1. reduced-density amorphous InGaZnO$_{4}$ (ρ = 5.24 g cm⁻³), O atom (bonded to 1 In, 1 Ga and 1 Zn; 3.04 Å from the defect) at an O vacancy (charge +2; the missing O was bonded to 1 In, 1 Ga and 1 Zn; nearest metals In at 2.2 Å, Zn at 2.2 Å, Ga at 2.8 Å, Zn at 3.1 Å and In at 3.5 Å): r2SCAN (remark: not checked against measurements; a learned potential made the glass; includes a lasting rearrangement of the glass; without the cell's charged background, about 0.2 eV higher per unit of positive charge; with the core hole its sign may differ) initial-state O 1s core-level binding energy shift relative to the O average in the defect-free film 0.13 eV, change in the atom's initial-state O 1s binding energy on introducing the defect 0.30 eV